Simulation summary

r²SCAN with HSE06 band edges gives a Mg-on-Na substitution (Mg_Na) in monoclinic NaYPO4F [C2/m, No. 12] a free-to-bound emission linewidth at 300 K (hole capture in charge state 0) of 0.78 eV.
r²SCAN with HSE06 band edges predicts that N on O's site in CsLiSO4 [Pnma] (site 4c at 0.27 0.25 0.73) (remark: The perfect crystal gains by a distortion that a defect or a carrier set off in another calculation, so it is probably unstable at 0 K, and these numbers are for the undistorted form) has a zero-phonon transition energy for electron capture by the q = 0 defect of 3.83 eV, a lattice relaxation energy for electron capture by the 0 charge state of 1.54 eV, an average phonon energy ⟨ħω⟩ for electron trapping at a defect of charge 0 of 87 meV, a classical barrier for electron capture by multiphonon emission at a center of charge 0 of 0.85 eV, an emission peak energy for radiative electron capture in charge state 0 of 2.29 eV and a FWHM at 300 K of the luminescence from electron capture by a centre of charge 0 of 0.89 eV.
DFT (r2SCAN) predicts that the (10-10) face of hexagonal close-packed Tl (outermost layer Tl, subsurface Tl) has a mean of the two principal surface stresses (tension positive) of 1.1 N/m.
DFT (r2SCAN) predicts that the (10-11) face of rhombohedral Ta3Mg5N8 [R-3m, No. 166] (outermost layer a half-occupied layer of Mg2Ta2, subsurface 4 N) has a γ_avg of 2.94 J m⁻² and an average of the principal surface stresses (mean of both faces, tension positive) of -2.3 N/m.
r²SCAN+U predicts that the (001) face of monoclinic VTiY2O6 [P21/c, No. 14] (outermost layer a half-occupied layer of Y2O2, subsurface 2 O, TiV, 2 O, Y2O2 and 2 O) has an atom-projected moment m of the V atoms closest to the surface of 1.87 μ_B.
r²SCAN+rVV10 with HSE06 band edges predicts that a N vacancy defect (v_N) in triclinic CdCON2H4Cl2 [P-1, No. 2] (chemical potentials from equilibrium with the compound's decomposition products, position 2i, (x, y, z) = (0.23, 0.84, 0.42)) (remark: further charges may be stable) has a formation energy in the +1 charge state with the Fermi level at the valence band maximum of -0.97 eV and a formation energy in the 0 charge state with the Fermi level at the valence band maximum of 2.69 eV.
hybrid DFT (HSE06) gives monoclinic C8H6FKO3 [P21/c, No. 14] a computed single-layer band gap of 4.71 eV.
DFT (r2SCAN) predicts that the (010) surface of Sr2GdO4 [Pbam] (ending in O over Sr) has a mean of the two principal surface stresses (tension positive) of -0.3 N/m.
r²SCAN with HSE06 band edges gives a Mo-on-Ta substitution (Mo_Ta) in cubic TaBaF7 [Pa-3, No. 205] (remark: Its formation energy is below zero at every Fermi level, so either the crystal takes up this defect in bulk, or a competing phase that would limit it isn't listed) a zero-phonon line for hole capture in charge state 0 of 4.08 eV, a relaxation energy for hole capture in charge state 0 of 1.35 eV, a ⟨ħω⟩ (h⁺ capture, initial q = 0) of 58 meV, a Huang–Rhys factor S (lower bound, hole capture, q = 0) of 23.1, a crossing-point barrier for nonradiative multiphonon hole capture by the center in charge state 0 of 1.38 eV and a luminescence band maximum for radiative capture of a hole by the defect with charge 0 of 2.73 eV.
DFT (r2SCAN) gives the (001) face of tetragonal Fe4ZrP2 [P42/mnm, No. 136] (outermost layer Fe4ZrP2, subsurface Fe4ZrP2) a specific surface energy of 2.10 J m⁻².
hybrid DFT (HSE06) predicts that the (100) surface of AgV3O8 [P21/m] (ending in O over O and VO, from the bulk band edges) has an ionization potential of 7.84 eV.
DFT (r2SCAN) predicts that the (10-11) face of rhombohedral NiCo3Y2 [R-3m, No. 166] (outermost layer a half-occupied layer of Co, subsurface Y) has a work function of 2.80 eV.